crystal, symmetry, case, theory, remark, result
kotulskite (PdTe), "P63/mmc, hexagonal", "palladium-site silicon, 1 in every 16 substituted", DFT (r2SCAN), -, substitution energy 1.68 eV
Fe4Cu3CdO12, "Im-3, cubic", "neutral vacancy on the oxygen sublattice, 40 atoms/cell", r²SCAN+rVV10, -, "near-Fermi-level density of states (DOS, window half-width ≈ 0.4 eV) 0.196 states/eV per atom; degree of spin polarisation around EF 6.67 %; net magnetic moment of the simulation cell (spin only) 27.98 μB; largest single-site spin moment (m_max) 3.659 μB"
Fe2Ir, "C2/m, monoclinic", "(1 0 0)-oriented surface, film thickness 16.7 Å", HISS, -, theoretical electronic band gap 0.00 eV
HfTi2Te6, "P-31m, trigonal", -, rVV10, without LO-TO splitting, highest optical phonon frequency at Γ 230 cm-1
Mg9In2Sn, "P4/mmm, tetragonal", "neutral vacancy on the magnesium sublattice (site 4 of 4), 24 atoms/cell", hybrid DFT (HSE06), -, "near-Fermi-level density of states (DOS, window half-width ≈ 0.4 eV) 0.359 states/eV per atom"
MnZn12, "Im-3, cubic", -, DFT (r2SCAN), -, "near-Fermi-level density of states (DOS, window half-width ≈ 0.4 eV) 0.355 states/eV per atom; degree of spin polarisation around EF -9.72 %; largest single-site spin moment (m_max) 3.559 μB"
TiFeP, "Pnma, orthorhombic", -, hybrid DFT (HSE06), -, "near-Fermi-level density of states (DOS, window half-width ≈ 0.4 eV) 0.488 states/eV per atom"
Cs2SrZn2Se4, "C2/m, monoclinic", "(0 1 0)-oriented surface, film thickness 8.5 Å", hybrid DFT (HSE06), -, specific surface energy 0.41 J/m²
AgCuHgGeTe4, "I-4, tetragonal", "germanium-site gallium, 1 in every 4 substituted", hybrid DFT (HSE06), -, theoretical maximum gap around the Fermi energy 0.313 eV; theoretical highest occupied to lowest unoccupied eigenvalue gap 0.000 eV
YScIn2N4, "P4mm, tetragonal", -, PET-MAD-S 1.6+D3(BJ) (machine-learned potential), -, elastic stiffness constant C44 126.2 GPa; Poisson's ratio (Voigt–Reuss–Hill average) 0.228; polycrystalline longitudinal sound velocity 6.886 km s⁻¹; polycrystalline shear wave velocity 4.087 km s⁻¹; θD^el 577.6 K
CoNiGe, "Pmc21, orthorhombic", "neutral nickel antisite on the germanium site (next to 3 Co and 7 Ni), 24 atoms/cell", DFT-LDA, -, "near-Fermi-level density of states (DOS, window half-width ≈ 0.4 eV) 1.087 states/eV per atom"
CuIn, -, "(10-10) thin film, ~11 Å thick, outermost In replaced by Sn", DFT (PBEsol), -, "near-Fermi-level density of states (DOS, window half-width ≈ 0.2 eV) 0.358 states/eV per atom"
KAuTe2, P4/mbm, "(100) surface, 4.0 Å film", revTPSS, doubtful: it includes the strain energy of another functional's geometry, specific surface energy 0.14 J/m²
NpSi3, P4/mmm, "Hf substituting for Np, 1 in 8", DFT (PBEsol), -, substitution energy 0.26 eV
Co5NiS8, "F-43m, cubic", "nickel-site gold, 1 in every 4 substituted", rev-vdW-DF2, -, "near-Fermi-level density of states (DOS, window half-width ≈ 0.4 eV) 0.638 states/eV per atom"
CsReCl6, "R-3, rhombohedral", "(11-20)-oriented surface, film thickness 4.7 Å", DFT-LDA, doubtful: it includes the strain energy of another functional's geometry, specific surface energy 0.15 J/m²
LuMoO4Cl, P-1, "(010) surface, 11.9 Å film", DFT (r2SCAN), -, E_vac − E_CBM 5.19 eV
MnNi2Ga3, "P4/mmm, tetragonal", "(1 1 0)-oriented surface, film thickness 5.8 Å", PET-OMat-S (machine-learned potential), -, specific surface energy 1.18 J/m²
IrCo2Al4, "R-3m, rhombohedral", -, PET-OMat-S (machine-learned potential), -, GH 82.68 GPa; Young's modulus (Voigt–Reuss–Hill average) 209.4 GPa; elastic stiffness constant C11 278.7 GPa; elastic stiffness constant C12 101.2 GPa; elastic stiffness constant C13 82.72 GPa; elastic stiffness constant C33 256.5 GPa
PtRh2S4, I41/amd, "Bi substituting for S, 1 in 16", DFT-LDA, doubtful: it includes the strain energy of another functional's geometry, substitution energy 1.78 eV
Hf4Zn5GaAl6, Fmmm, middle pair, SOGGA, doubtful: it includes the strain energy of another functional's geometry, binding energy Eb of the defect pair (negative for attraction) 0.002 eV
Na4MgSi2Se6, "C2, monoclinic", "neutral vacancy on the selenium sublattice (site 1 of 3), pure-element reservoirs, 26-atom supercell", DFT (r2SCAN), -, E_form 2.93 eV
Ra2GeO4, I4/mmm, "(001) surface, 13.3 Å film", r²SCAN+D3(BJ), -, ionization potential (IP) 2.81 eV
Sc3InN2, "P63/mmc, hexagonal", -, DFT (r2SCAN), doubtful, "near-Fermi-level density of states (DOS, window half-width ≈ 0.4 eV) 0.332 states/eV per atom"